Simulation summary

[DFT-r2SCAN] Rb3TaSeTe3 [R3m]: lowest q = 0 optical phonon frequency ν_opt (minus sign if imaginary) = 35.30 1/cm, mean high-frequency relative permittivity = 4.230, directionally averaged long-wavelength refractive index = 2.057
[MACE-MPA-0 (machine-learned potential)] ZrNbSiC [P63mc]: lowest q = 0 optical phonon frequency ν_opt (minus sign if imaginary) = 87.91 1/cm
[DFT-HSE06] BaPtAl3 intermetallic [I4mm]: lowest q = 0 optical phonon frequency ν_opt (minus sign if imaginary) = 86.06 1/cm
[optB88-vdW] LaOsSi3 (lanthanum osmium silicide) [I4mm]: lowest q = 0 optical phonon frequency ν_opt (minus sign if imaginary) = 113.8 1/cm
[DFT-PBEsol] NiGaAl [F-43m], on the lattice of CuGaAl: lowest q = 0 optical phonon frequency ν_opt (minus sign if imaginary) = 187.5 1/cm
[DFT-PBEsol] InGa6As5Sb2 [Imm2], (001) biaxial strain, ε = +1%: lowest q = 0 optical phonon frequency ν_opt (minus sign if imaginary) = 33.38 1/cm
[DFT-PBEsol] Ti3C2N [P-3m1], uniaxial [1-100] strain of +0.8%: lowest q = 0 optical phonon frequency ν_opt (minus sign if imaginary) = 189.9 1/cm
[DFT-r2SCAN] CdLaPt2Al2 [P-3m1]: lowest q = 0 optical phonon frequency ν_opt (minus sign if imaginary) = 74.98 1/cm
[rVV10] Hf2ZrS3Se3 [P3m1], 1 GPa: lowest q = 0 optical phonon frequency ν_opt (minus sign if imaginary) = 21.86 1/cm
[MACE-MPA-0 (machine-learned potential)] CdAlGaSe2Te2 [C2]: lowest q = 0 optical phonon frequency ν_opt (minus sign if imaginary) = 53.10 1/cm
[DFT-r2SCAN] BaPb3O4 (barium lead oxide) [I4mm], uniaxial [100] strain of +0.75%: lowest q = 0 optical phonon frequency ν_opt (minus sign if imaginary) = 59.95 1/cm, mean high-frequency relative permittivity = 5.387, directionally averaged long-wavelength refractive index = 2.321
[DFT-PBEsol] NaSbSe2 [R-3m], -0.75% biaxial strain in the (11-20) plane: lowest q = 0 optical phonon frequency ν_opt (minus sign if imaginary) = 75.18 1/cm
[DFT-PBEsol] Ba2Rh2Zn intermetallic [R-3m], (0001) biaxial strain, ε = -1.6%: lowest q = 0 optical phonon frequency ν_opt (minus sign if imaginary) = 27.78 1/cm
[DFT-HSE06] LuScB2O6 [R-3], uniaxial [0001] strain of -0.5%: lowest q = 0 optical phonon frequency ν_opt (minus sign if imaginary) = 137.1 1/cm
[DFT-HSE06] NbIr3Si4 (niobium iridium silicide) [R3]: lowest q = 0 optical phonon frequency ν_opt (minus sign if imaginary) = 100.9 1/cm
[DFT-PBEsol] ordered K0.75Rb0.25Br [Cmmm]: lowest q = 0 optical phonon frequency ν_opt (minus sign if imaginary) = 37.44 1/cm, mean high-frequency relative permittivity = 2.611, directionally averaged long-wavelength refractive index = 1.616